Crystal & Symmetry & Case & Method & Remark & Result \\
\hline
orthorhombic Al$_3$NP$_2$ & No. 44 & germanium-on-nitrogen substitution, 1 of 9 replaced & optB86b-vdW & doubtful: it includes the strain energy of another functional's geometry & substitution energy 4.1 eV \\
(110) tetragonal ordered MgS$_{0.5}$Te$_{0.5}$ surface & No. 122 & slab thickness = 10.7 Å & r2SCAN meta-GGA & - & surface formation energy 0.5 J/m² \\
GdVO3 & Pnma & (100) surface, 11.2 Å film & DFT (PBEsol) & not the ground state & WF 3.3 eV \\
(001) orthorhombic IrPTe surface & No. 61 & slab thickness = 12.2 Å & r2SCAN meta-GGA & - & ionization potential (IP) 5.1 eV \\
hexagonal BaGaGe & No. 194 & - & r²SCAN+SOC & - & DOS near E$_F$ (about ±0.4 eV) 0.415 states/eV per atom \\
C1 Mo1 N2 Nb3 & #71 & (100)-oriented surface, d_slab = 6.5 Å & HISS & - & theoretical E$_g$ 0.0 eV \\
La2Pt2Pd4B & I4/mmm & Zn substituting for Pt, 1 in 8 & DFT (PBEsol) & - & substitution energy 1.8 eV \\
orthorhombic MgO$_6$W$_2$ & No. 31 & strontium-on-magnesium substitution, 1 of 4 replaced & optB88-vdW & - & DOS near E$_F$ (about ±0.4 eV) 0.285 states/eV per atom \\
VOF & Pnma & (100) surface, 10.5 Å film & HSE06 hybrid DFT & - & ionization potential (IP) 6.2 eV \\
Cl1 Cu1 H3 N1 & #199 & substitutional O impurity at the Cl site (OCl), sublattice concentration 1/8 & r²SCAN+D3(BJ)-ATM & - & substitution energy 1.9 eV \\
hR24-B$_3$W & - & aluminum-on-boron substitution, 1 of 24 replaced & DFT (PBEsol) & - & substitution energy 3.8 eV \\
tetragonal CeTe$_2$ & No. 129 & neutral tellurium vacancy (8-fold site), 24-atom host supercell & PBEsol+SOC & - & maximum local spin moment 0.651 μB; maximum on-site orbital magnetic moment (absolute value) 0.981 μB \\
monoclinic GeMnS$_4$ & No. 12 & - & rVV10 & - & ΔE$_f$ -0.5 eV per atom \\
monoclinic Fe$_4$Ge$_4$Hf$_2$Zr & No. 12 & - & DFT (PBEsol) & - & DOS near E$_F$ (about ±0.4 eV) 0.862 states/eV per atom; spin polarization P close to the Fermi level -33.44 %; maximum local spin moment 1.368 μB \\
(001) tetragonal Fe$_4$MgSn$_6$ surface & No. 121 & slab thickness = 9.5 Å & HSE06 hybrid DFT & doubtful: it includes the strain energy of another functional's geometry & surface formation energy 0.6 J/m² \\
rock-salt PY & - & sulfur-on-phosphorus substitution, 1 of 16 replaced & DFT (PBEsol) & - & substitution energy -1.6 eV \\
(001) tetragonal MoNi$_2$ surface & No. 139 & slab thickness = 16.1 Å & r2SCAN meta-GGA & - & WF 4.2 eV \\
9M-BaIrO$_3$ & - & - & vdW-DF-cx & - & DOS near E$_F$ (about ±0.4 eV) 0.502 states/eV per atom; spin polarization P close to the Fermi level -8.74 %; maximum local spin moment 0.466 μB \\
tetragonal HfInPt$_9$Ti & No. 139 & - & r2SCAN meta-GGA & - & DOS near E$_F$ (about ±0.4 eV) 0.393 states/eV per atom; enthalpy of mixing ΔH$_{mix}$ from the P4/mmm end members Ti$_2$Pt$_9$In and Hf$_2$Pt$_9$In 5.664 meV atom⁻¹ \\
triclinic Al$_3$AsPSb & No. 1 & neutral aluminum vacancy (site 2 of 6), 48-atom cell, μ$_i$ = μ$_i$(pure element) & DFT-LDA & doubtful: it includes the strain energy of another functional's geometry & defect formation enthalpy ΔH$_f$ 3.1 eV \\
tetragonal HfN$_2$OZr & No. 107 & - & HSE06 hybrid DFT & - & theoretical widest gap in the density of states around E$_F$ 2.845 eV; theoretical E$_{gap}$ (HOMO-LUMO) 2.845 eV \\
(010) orthorhombic AgInSe$_2$ surface & No. 33 & slab thickness = 4.3 Å & TASK & - & E$_{vac}$ − E$_{CBM}$ 3.3 eV \\
Sr3In4Ga2 & C2/m & (010) surface, 4.9 Å film & DFT (PBEsol) & - & DOS near E$_F$ (about ±0.2 eV) 0.720 states/eV per atom \\
monoclinic Ag$_2$HgS$_2$SnTe$_2$ & No. 5 & thallium-on-mercury substitution, 1 of 4 replaced & HSE06 hybrid DFT & doubtful & net μ$_{spin}$ per cell 0.500 μB; maximum local spin moment 0.100 μB \\